First-principles data

With RPBE//rev-vdW-DF2, we obtain for Hf(CH3O)(MeCp)2(CH3) adsorbed on Si-terminated HfSi(210) (axes b < c < a) (remark: the same calculation in rev-vdW-DF2 missed its lab check) an adsorption energy E_ads (negative = bound) of 0.29 eV and a formation energy (reference phases: Hf(s), CH₄(g), H₂O(g), H₂(g)) of 13.97 eV. With RPBE//rev-vdW-DF2, we obtain for N2 adsorbed on Rh(100) (remark: the same calculation in rev-vdW-DF2 missed its lab check) an adsorption energy E_ads (negative = bound) of 0.09 eV and an E_f (vs. NH₃(g), H₂(g)) of 1.70 eV. With r²SCAN+rVV10//rev-vdW-DF2, we obtain for CO adsorbed on Al-terminated RuAl(100) precovered with 11.2 CO per nm² (1.07 nm² cell) (remark: the same calculation in rev-vdW-DF2 missed its lab check on clean surfaces) an adsorption energy E_ads (negative = bound) of -0.08 eV. With r²SCAN+rVV10//rev-vdW-DF2, we obtain for adsorbed Si₂Cl₆ on the Si-terminated (111) surface of C54-phase TiSi₂ at a CH₃ precoverage of 8.8 nm⁻² (1.36 nm² cell) (remark: the same calculation in rev-vdW-DF2 missed its lab check on clean surfaces; the surface itself rearranges; may include a further rebuilding of the surface) an adsorption energy E_ads (negative = bound) of -0.45 eV and a shift in adsorption energy vs. the clean surface (positive if weaker) of 0.05 eV. With RPBE-D3//r²SCAN+rVV10, we obtain for Pt(MeCp)Me3 adsorbed on 4H-SiC(0001), with one H on each top Si atom (coverage 1.02 per nm², intact) (remark: not checked against measurements) an adsorption energy (negative if bound) of -0.50 eV. With optB88-vdW//rev-vdW-DF2, we obtain for HI* on Ru(0001) bearing 1.9 pre-adsorbed 1,3-cyclohexadiene (chd) molecules per nm² (1.59 nm² cell, chd: 1,3-cyclohexadiene) (remark: the same calculation in rev-vdW-DF2 missed its lab check on clean surfaces) an adsorption energy E_ads (negative = bound) of -0.66 eV. Calculations on Ti(OMe)4 adsorbed on bare monoclinic ZrO2(-111) (coverage 0.75 per nm², intact) with ωB97M-V//r²SCAN+rVV10 (remark: not checked against measurements; counts from the monomer, though the vapour can be largely dimers) yield an adsorption energy (negative if bound) of -3.88 eV. With r²SCAN+rVV10, we obtain for CO adsorbed on bare Re(0001) (coverage 0.95 per nm², intact) (remark: this method missed its lab check) an adsorption energy (negative if bound) of -2.16 eV. Calculations on Al(CH₃)₂Cl on the Al/Ir-terminated IrAl(110) surface at an initial Ir adatom coverage of 15.6 nm⁻² (1.02 nm² cell) with RPBE//rev-vdW-DF2 (remark: the same calculation in rev-vdW-DF2 missed its lab check on clean surfaces; a bond is so stretched that an adsorbate may be little more than its pieces; an adsorbed state may be short-lived; it may split as it lands) yield an adsorption energy E_ads (negative = bound) of -1.12 eV and a shift in adsorption energy vs. the clean surface (positive if weaker) of -0.26 eV. Calculations on MoOCl₄ on Cl-precovered Mo(321) (7.2 Cl/nm²) (1.11 nm² cell) with optB88-vdW//rev-vdW-DF2 (remark: the same calculation in rev-vdW-DF2 missed its lab check on clean surfaces; an adsorbed state may be short-lived; it may split as it lands) yield an adsorption energy E_ads (negative = bound) of -2.58 eV and a shift in adsorption energy vs. the clean surface (positive if weaker) of 4.21 eV. Calculations on HCN adsorbed on Si-terminated NbSi2(10-12) precovered with 3.9 Si per nm² (1.53 nm² cell) with rev-vdW-DF2 (remark: this method missed its lab check on clean surfaces; the search may have missed a lower arrangement of the layer) yield an adsorption energy E_ads (negative = bound) of -1.59 eV. With RPBE-D3//r²SCAN+rVV10, we obtain for ClF₃ on free-standing single-layer h-BN (coverage 0.74 per nm², intact) (remark: not checked against measurements) an adsorption energy (negative if bound) of -0.34 eV. With ωB97M-V//r²SCAN+rVV10, we obtain for O₂ on the GaN(0001) surface with three F atoms per four top-layer Ga (coverage 0.95 per nm², intact) (remark: not checked against measurements; the slab has an unscreened polarization field) an adsorption energy (negative if bound) of -0.19 eV. Calculations on Co(iPr-dad)2 adsorbed on Si-terminated CoSi2(111) precovered with 2.0 N(CH3)2 per nm² (1.49 nm² cell, iPr-dad: 1,4-diisopropyl-1,4-diazabutadiene) with RPBE//rev-vdW-DF2 (remark: the same calculation in rev-vdW-DF2 missed its lab check on clean surfaces) yield an adsorption energy E_ads (negative = bound) of 1.04 eV and a shift in adsorption energy vs. the clean surface (positive if weaker) of 0.64 eV. With optB88-vdW//rev-vdW-DF2, we obtain for IrCp(CO)2 adsorbed on Ir(111) precovered with 5.6 NH per nm² (1.61 nm² cell) (remark: the same calculation in rev-vdW-DF2 missed its lab check on clean surfaces; the layer rearranges into a lower form than its reference; the layer has a lower arrangement that the search missed; the search may have missed a lower arrangement of the layer) an adsorption energy E_ads (negative = bound) of -2.42 eV. Calculations on Al(C2H5)2(MeCp) adsorbed on Al-terminated D023-ZrAl3(110) with rev-vdW-DF2 (remark: this method missed its lab check; some starts fell apart, so it may be short-lived) yield an adsorption energy E_ads (negative = bound) of -1.21 eV and a reaction energy of formation from solid aluminum, gaseous CH₄ and gaseous H₂ of 7.95 eV.